NbAs in Cmcm
functional: HSE
E_f: -0.79 eV/atom

B20 PtAl in P213
functional: LDA
remark: doubtful: it includes the strain energy of another functional's geometry
E_f: -1.05 eV/atom
expt.: formation enthalpy = -47.95 kcal/mol (298 K)

cubic Gd3InO in Pm-3m
functional: BEEF-vdW
E_f: -1.41 eV/atom

tetragonal Au8Ge in I4/mmm
functional: PET-MAD-S 1.6 (machine-learned potential)
E_f: 0.07 eV/atom

triclinic C3H7AsO2 in P-1
functional: MACE-MPA-0 (machine-learned potential)
remark: doubtful: it includes the strain energy of another functional's geometry
E_f: -0.40 eV/atom

triclinic C24H15F6O8PS8 in P-1
functional: PBEsol+D3(BJ)
remark: doubtful: it includes the strain energy of another functional's geometry
E_f: -0.48 eV/atom

hexagonal MgMoF6 in P6_3/mmc
functional: TM
remark: doubtful: it includes the strain energy of another functional's geometry
E_f: -2.29 eV/atom

FeIr2Zn in P4/mmm
functional: MACE-MPA-0 (machine-learned potential)
remark: not the ground state
E_f: -0.08 eV/atom